- amorphous In-Zn-O with In:Zn = 2:1, In atom (bonded to 7 O; to 5 O without the defect; 2.31 Å from the defect) at interstitial H (charge -1; as a hydroxyl; nearest metals In at 2.3 Å, Zn at 2.3 Å, In at 2.4 Å, In at 2.5 Å and In at 2.9 Å): r²SCAN (remark: not checked against measurements; a learned potential made the glass; it may ionize in a larger cell; metals trap two of the electrons, and in HSE06 such forms are almost never as stable as charge +1; includes a lasting rearrangement of the glass; without the cell's charged background, about 0.2 eV higher per unit of positive charge; with the core hole its sign may differ) initial-state In 1s core-level binding energy shift relative to the In average in the defect-free film -0.32 eV, In 1s binding energy shift in the initial-state approximation, relative to the same atom without the defect -0.07 eV
- clean Si(001)-2×1, strained by −1.5% in its plane, neutral C atom on Si's site, A_cell = 2.29 nm²: r²SCAN+rVV10 Hirshfeld charge of the C atom (in the sixth atomic layer) -0.26 e, Hirshfeld charge of the C atom (in the ninth atomic layer) -0.26 e
- antiparallel bilayer SnSe2 sliding from AbC AcB to AbC BaC stacking, under +4% biaxial strain, stacking listed bottom to top, anions in uppercase: LDA (remark: the same calculation in r2SCAN+rVV10 missed its lab check) domain wall width w_shear (FK model) 2.09 nm
- Si(nPr)Cl3 adsorbed on Co(0001), with a full layer of H in fcc hollows, undissociated, 1.19 molecules/nm²: r²SCAN+rVV10 (remark: not checked against measurements) adsorption energy (negative if bound) -0.61 eV
- the gas-phase reaction B(OEt)3 → B(OH)(OEt)2 + C2H4: transition-state theory on ωB97M-V//PBE0-D3(BJ) (remark: not checked against measurements) log10 of the HPL rate constant k∞ in s⁻¹ at 200 °C -16.4, log10 of the HPL rate constant k∞ in s⁻¹ at 300 °C -11.0, log10 of the HPL rate constant k∞ in s⁻¹ at 400 °C -7.3
- β-Ga2O3 (C2/m) with Ta on 1.67% of the Ga sites (6.3×10²⁰ cm⁻³), periodic array of neutral dopants, site beside 6 O, at the undoped r2SCAN lattice, no spin-orbit coupling: TASK on r²SCAN geometries (remark: the same calculation in HSE06 missed its lab check) Fermi energy measured from the top of the valence band 4.847 eV, blue shift of the absorption edge 0.795 eV, m*_opt (electrons) 0.422 m_e, intraband plasma frequency 1.44 eV
- amorphous Ga-Zn oxide (Ga:Zn = 2:1), O atom (bonded to 3 Zn; to 1 Ga and 3 Zn without the defect; 2.31 Å from the defect) at an O vacancy holding one H (charge +1; as H on metal; the missing O was bonded to 2 Ga and 2 Zn; nearest metals Ga at 1.8 Å, Zn at 2.1 Å, Ga at 2.4 Å, Zn at 2.6 Å and Ga at 3.4 Å): LAK on r²SCAN geometries (remark: such values missed their lab check; a learned potential made the glass) C_Q (e²qQ/h) of ¹⁷O 4.77 MHz
- a free-standing (-201) film of 10 cation layers cut from θ (C2/m) Al2O3, indexed on a 11.8 × 2.9 × 5.6 Å cell, bare: r²SCAN+rVV10 (remark: not checked against measurements) vertical distance from cation layer 1 to cation layer 2, counted from the surface and averaged over the upper and lower faces 1.591 angstrom, vertical distance from cation layer 2 to cation layer 3, counted from the surface and averaged over the upper and lower faces 2.793 angstrom, vertical distance from cation layer 3 to cation layer 4, counted from the surface and averaged over the upper and lower faces 1.728 angstrom, vertical distance from cation layer 4 to cation layer 5, counted from the surface and averaged over the upper and lower faces 2.781 angstrom, vertical distance from cation layer 5 to cation layer 6, counted from the surface and averaged over the upper and lower faces 1.748 angstrom
- clean Cu(110) surface after uptake of 11.2 Br atoms/nm², 0.72 nm² slab cell: r²SCAN+rVV10 (remark: a rebuilt layer, which a real surface needn't reach; this method missed its lab check on level shifts) work function 5.96 eV, work function shift with respect to the unmodified surface 1.42 eV
- the reaction HCHO* → CH2* + O* on Si-terminated MnP-type RhSi(011) (axes b < a < c): harmonic transition-state theory on RPBE//rev-vdW-DF2 log10(kf/s⁻¹) at 200 °C 0.9, log10(kf/s⁻¹) at 300 °C 3.1, log10(kf/s⁻¹) at 400 °C 4.7, log10 of the reverse reaction rate per site in s⁻¹ at unit coverages and 300 °C 5.6, log10 of the probability of reaction per surface impingement from the gas at 300 °C -6.4
- YF3 (010), reaction YH* + F* + SiH4(g) → YH2* + SiH3F(g) at a top Y atom (originally bonded to 8 F), 1.66 nm² slab cell: rev-vdW-DF2//r²SCAN+rVV10 (remark: not checked against measurements) ΔE of ligand uptake 1.12 eV
- CHCO/Ir(211) adsorption system: rev-vdW-DF2 (remark: this method missed its lab check) formation energy relative to CH4(g), H2O(g) and H2(g) 1.86 eV
- sinoite (Si2N2O), zinc incorporated on the silicon sublattice (Zn(Si)), charge -2, atom: Si with 1 O at 1.56 Å and 3 N at 1.75 Å, 3.1 Å from the defect: PBEsol ΔSCF on r²SCAN geometries (remark: such values missed their lab check; the frozen core may make Si's shifts 10 to 20% too large) Si 2p core-level binding energy shift from the defect-free crystal -1.92 eV
- Ru (0001), bare, reaction [C5H6O2]H* + Hf(MeCp)2Me(OMe) → [C5H6O2]Hf(MeCp)2(OMe)* + CH4 (Hf(MeCp)2Me(OMe) = methoxo(methyl)bis(methylcyclopentadienyl)hafnium) at a full inhibitor layer of acetylacetone (enol) (bound by Hacac → C5H7O2* + ½ H2; 2.5 per nm²), less one molecule per cell,, in-plane cell area 1.57 nm²: optB88-vdW//r²SCAN+rVV10 (remark: not checked against measurements) transition-state level, with the zero of energy at the separated reactants 0.31 eV, transition-state energy relative to the adsorbed state 1.57 eV, final-state energy with products adsorbed, relative to reactants at infinite separation -2.30 eV, reaction energy including product desorption, relative to the separated reactants -2.07 eV
- otherwise H-saturated Si(001)(2×1), reaction SiH3CH3(g) → SiH2CH3* + H* (dissociative adsorption; SiH2CH3 goes to the Ge atom and H to the Si atom) at the two atoms of one dimer (bare Si and bare Ge), in-plane supercell area 2.36 nm²: r²SCAN+rVV10 ZPE contribution to the surface reaction barrier Ea, referenced to the adsorbed reactant -0.02 eV, zero-point energy correction to the transition-state energy relative to the separated reactants 0.01 eV, zero-point vibrational energy (ZPVE) correction to the adsorption energy of the reactant before it reacts 0.03 eV, ZPE contribution to the overall reaction energy, from the separated reactants to the product 0.04 eV
- free-standing α-Ga2O3(01-12) slab (corundum, R-3c) with 8 cation layers, 3 adsorbed H2O per face per 27 Å² surface unit cell, indices based on a 5.0 × 5.0 × 13.4 Å unit cell: r²SCAN on r²SCAN+rVV10 geometries (remark: not checked against measurements) energy relative to the bulk β (C2/m) phase and free H2O at 0 K -100.6 meV per cation, energy of the crystal that it was cut from relative to the bulk β (C2/m) phase 28.6 meV per cation
- antipolar orthorhombic (Pbca) Hf0.5Zr0.5O2 with Al on 6.25% of the cation sites, Ga on 6.25% of the cation sites and compensating vacancies on 3.12% of the O sites, stress-free, one quasi-random Hf14Zr14Al2Ga2O62 cell: r²SCAN (remark: not checked against measurements) shortest axis of the pseudocubic unit cell 5.025 angstrom, intermediate pseudocubic lattice parameter 5.055 angstrom, largest pseudocubic lattice parameter 5.185 angstrom
- anatase TiO2 co-doped with 1 Sc on Ti and 1 Cl on O sites per 8 formula units, most stable arrangement identified, P1 cell fully relaxed at 0 GPa: r²SCAN+rVV10 (remark: not checked against measurements; functionals give different space groups) ECoN(Sc) 5.8, maximum Sc displacement from the ideal position 0.13 angstrom, maximum O displacement from the ideal position 0.34 angstrom, maximum Cl displacement from the ideal position 0.86 angstrom
- isolated neutral H–Se atom pair, lowest state found, positive when the dipole vector (− to +) points toward Se: scalar-relativistic r²SCAN μ(R = 0.25 Å) -0.31 D, μ(R = 0.3 Å) -0.38 D, μ(R = 0.35 Å) -0.46 D, μ(R = 0.4 Å) -0.55 D, μ(R = 0.45 Å) -0.66 D, μ(R = 0.5 Å) -0.76 D
- cubic Y2O3 in Ia-3, Mn on Y's site, in its lowest form at each charge: DD-r²SCAN (remark: the supercell may bias an open shell's anisotropy; not checked against measurements) minimum eigenvalue of the elastic dipole tensor P(q = -1), electron chemical potential at the VBM (positive for a defect that expands the host) -3.9 eV, P2 (principal elastic dipole components ordered P1 ≤ P2 ≤ P3, positive = expansive), q = -1, EF = E_VBM -3.9 eV, largest principal value of the elastic dipole tensor in charge state -1 with the Fermi level at the VBM (positive for lattice expansion) -0.6 eV
- an isolated pair of neutral As and Mo atoms, lowest electronic state found: scalar-relativistic r²SCAN HOMO level at 0.3 Å separation -3.87 eV, HOMO level at 0.35 Å separation -4.18 eV, HOMO level at 0.4 Å separation -4.44 eV, HOMO level at 0.45 Å separation -5.33 eV, HOMO level at 0.5 Å separation -3.55 eV, HOMO level at 0.6 Å separation -3.62 eV
- bond-breaking step that turns adsorbed IrI2 into adsorbed IrI plus iodine adatom on Al/Ir-terminated IrAl(110): harmonic transition-state theory on rev-vdW-DF2 (remark: this method missed its lab check on barriers) log10(kf/s⁻¹) at 200 °C 5.9, log10(kf/s⁻¹) at 300 °C 7.1, log10(kf/s⁻¹) at 400 °C 8.0, log10 of the reverse reaction rate per site in s⁻¹ at unit coverages and 300 °C 10.7
- SiH4(a) + Br(a) → SiH3(a) + HBr(a) on Mo3Si(110) (Si-terminated): rev-vdW-DF2 (remark: this method missed its lab check) Ea relative to separately adsorbed reactants 1.42 eV
- N(CH3)3 loss from AlH3(N(CH3)3)* to give AlH3* + N(CH3)3* on rhodium (111): harmonic transition-state theory on RPBE//rev-vdW-DF2 (remark: it probably has a faster way to split) log10(kf/s⁻¹) at 200 °C -2.1, log10(kf/s⁻¹) at 300 °C 0.6, log10(kf/s⁻¹) at 400 °C 2.5, log10 of the reverse reaction rate per site in s⁻¹ at unit coverages and 300 °C 6.6, log10 of the probability of reaction per surface impingement from the gas at 300 °C 0.0
- CuCl(s) in F-43m, etch reaction CuCl(s) + NH3(g) → Cu(NH2)(g) + HCl(g): rev-vdW-DF2//r²SCAN+rVV10 (remark: only r2SCAN+rVV10 has a lab check's verdict) overall reaction energy per atom removed 3.42 eV
- amorphous In-Ga-Zn oxide (In:Ga:Zn = 5:1:6), O atom (neighbours Zn at 1.98 Å (which has 5 O), Zn at 1.99 Å (5 O), Zn at 2.00 Å (5 O), In at 2.12 Å (5 O)), defect-free, quenched sample 4: LAK ΔSCF on r²SCAN geometries (remark: not checked against measurements; a learned potential made the glass) oxygen 1s core-level binding energy minus its mean value in the film without defects 0.10 eV
- amorphous InGaZnO4 (cooled at 3 K/ps), O atom (bonded to 2 In, 1 Ga and 1 Zn at 1.80 to 2.47 Å), defect-free, quenched sample 3: LAK on r²SCAN geometries (remark: such values missed their lab check; a learned potential made the glass) C_Q (e²qQ/h) of ¹⁷O 1.86 MHz
- the product complex of the gas-phase silylation RhCl(CO)2 + Si2H6 → Rh(SiH3)(CO)2 + SiH3Cl, singlet: ωB97X-D3(BJ) length of the Rh–Cl bond that is cleaved in the reaction 3.30 angstrom, bond order (Mayer) of the Rh–Cl bond broken on going from reactants to products 0.08, interatomic distance for the Si–Si bond that undergoes cleavage 4.34 angstrom, Mayer bond order of the breaking Si–Si bond 0.03, Rh–Si distance (bond formed in the reaction) 2.42 angstrom, Mayer bond order for the rhodium–silicon bond established in the course of the reaction 0.84
- gas-phase elimination of an atomic fluorine anion from GeFCl3⁻ to leave GeCl3: ωB97M-V//ωB97X-D3(BJ) (remark: not checked against measurements) fragmentation energy at 0 K 3.64 eV
- (101)-oriented α-cristobalite SiO2 with 4.9 single surface silanol groups per square nanometer, etch step (*NH)(*O)2SiF + CH3F(g) → (*NH)(*O)SiF2 + *OCH3 (CH3F breaking the Si-O back bond; NH in place of one of the site's O neighbours), A_cell = 1.63 nm²: HSE06-D3(BJ)//r²SCAN+rVV10 with a CCSD(T) cluster correction (remark: not checked against measurements) energy change on adsorption of the intact reactant (negative if bound) -0.41 eV, ΔE_rxn from isolated reactants to product 1.06 eV
- wurtzite Al0.67Sc0.33N(0001) capacitor with short-circuited Pt(111) electrodes, 8 cation planes thick, ordered alloy with zigzag chains of the rarer cation, fcc Pt strained to fit the film, abrupt single-domain model, with Al in place of all the outermost cations at its top interface: LDA on r²SCAN+rVV10 geometries (remark: not checked against measurements) Δ[(φn,top + φn,bottom)/2] between polarization states (up − down) -0.23 eV, Eup − E_down per unit area 0.13 J/m2
- PSG with a cation fraction P/(P + Si) of 1/9 (model Si32P4O74), reaction P-O + HCl → P-Cl + H-O of one molecule with one P-O bond, local geometry of one site picked for a low-energy final state: 1.58 Å bond from the attacked P (4 O ligands) to the leaving O (bound to 1 P and 1 Si, 143° apart): PBE0-D3(BJ) on r²SCAN+rVV10 geometries (remark: not checked against measurements; the glass is a bond-switching model) energy of the pre-reaction complex relative to the gas-phase molecule and the bare glass -0.08 eV